At the r²SCAN+rVV10 level, Ti substituting for Mn in L12 MnNi3 (space group Pm-3m) (1 in 8) (remark: doubtful: it includes the strain energy of another functional's geometry) shows a substitutional energy of -0.8 eV.
According to PET-OMat-S (machine-learned potential), Co_Cu (site 2 of 5) in monoclinic Ag₄Cu₅ (space group Cm) (1 of 20 replaced) has a substitutional energy of 0.8 eV.
At the hybrid DFT (HSE06) level, In_Sn in tetragonal SnGe₉Si₂ (space group P4̄m2) (1 of 4 replaced) (remark: doubtful: it includes the strain energy of another functional's geometry) shows a substitutional energy of 0.3 eV.
At the vdW-DF level, In substituting for Ag in NbMo5PtAg (space group Pmm2) (1 in 4) (remark: doubtful: it includes the strain energy of another functional's geometry) shows a substitutional energy of -0.6 eV.
At the PET-OMat-S (machine-learned potential) level, a vanadium-for-Mo substitution (site 2 of 2) in hexagonal K₂Mo₃As₃ (space group P6̄m2) (1 of 12 replaced) shows a substitutional energy of 0.0 eV.
At the DFT (r2SCAN) level, Bi_V in trigonal CV₂ (space group P3̄m1) (1 of 18 replaced) shows a substitutional energy of 5.4 eV.
According to DFT (r2SCAN), N_O (site 1 of 3) in orthorhombic CdGa₂O₄ (space group Ama2) (1 of 24 replaced) has a substitutional energy of 4.8 eV.
At the DFT-PBEsol level, Pb substituting for In in Yb2Pd2In (space group P4/mbm) (1 in 6) shows a substitutional energy of 0.2 eV.
At the SOGGA level, Te_Zn in LiNbO3-type ZnGeO₃ (space group R3c) (1 of 8 replaced) (remark: doubtful: it includes the strain energy of another functional's geometry) shows a substitutional energy of 4.8 eV.
According to DFT (r2SCAN), B_Sn in tetragonal SnO (1 of 16 replaced) (remark: doubtful: it includes the strain energy of another functional's geometry) has a substitutional energy of -0.1 eV.
At the optB88-vdW level, Cs_Ba (7-fold site) in orthorhombic Ba₂MgAs₂ (space group Cmc2₁) (1 of 12 replaced) (remark: doubtful: it includes the strain energy of another functional's geometry) shows a substitutional energy of 2.4 eV.
At the DFT (LDA) level, Hf_Y (next to 12 Si) in hexagonal Y₂PtSi₃ (space group P6/mmm) (1 of 8 replaced) (remark: doubtful: it includes the strain energy of another functional's geometry) shows a substitutional energy of 1.3 eV.
At the PET-OMat-S (machine-learned potential) level, Zn_In (6-fold site) in hexagonal Ni₃AgIn₂ (space group P6̄m2) (1 of 12 replaced) shows a substitutional energy of 0.3 eV.
At the DFT (r2SCAN) level, Pt substituting for Si in CsCl-type RuSi (space group Pm-3m) (1 in 16) (remark: doubtful) shows a substitutional energy of 2.4 eV.
At the OFR2 level, Sn_Si in tetragonal Zn₂GeSiP₄ (space group I4̄) (1 of 4 replaced) (remark: doubtful: it includes the strain energy of another functional's geometry) shows a substitutional energy of 0.7 eV.
According to PET-OMat-S (machine-learned potential), Eu_Sr in orthorhombic Sr₂Ag₄ZnSn₃ (space group C222) (1 of 6 replaced) has a substitutional energy of 0.0 eV.
At the MACE-MPA-0 (machine-learned potential) level, Al_Hg (site 2 of 4) in orthorhombic Hg₈STe₇ (space group Fmm2) (1 of 16 replaced) shows a substitutional energy of -0.4 eV.
According to DFT (r2SCAN), Pb_Mg in monoclinic MgAu₃Cu (space group C2/c) (1 of 6 replaced) has a substitutional energy of 1.8 eV.
According to hybrid DFT (HSE06), Zr_La in tetragonal LaRuFeSi₂ (space group I4̄m2) (1 of 5 replaced) (remark: doubtful: it includes the strain energy of another functional's geometry) has a substitutional energy of 0.7 eV.
At the PET-MAD-S 1.6 (machine-learned potential) level, Ge_Ga in tetragonal Sr₃Ir₄Ga₄ (space group I4̄2m) (1 of 12 replaced) shows a substitutional energy of -0.3 eV.
According to WC, Sb substituting for Si (4-fold site) in La2AuCu4Si3 (space group C222) (1 in 9) (remark: doubtful: it includes the strain energy of another functional's geometry) has a substitutional energy of -0.2 eV.
At the r²SCAN+rVV10 level, Sn substituting for V in rutile VO2 (space group P42/mnm) (1 in 8) shows a substitutional energy of 2.7 eV.
According to SCAN+rVV10, Pb substituting for Sn (site 4 of 4) in Ag9Cu3Sn4 (space group Pm) (1 in 8) (remark: doubtful: it includes the strain energy of another functional's geometry) has a substitutional energy of 0.4 eV.
According to r²SCAN+rVV10, Au substituting for Ge in HfGeO4 (space group I41/a) (1 in 4) (remark: doubtful: it includes the strain energy of another functional's geometry) has a substitutional energy of 7.6 eV.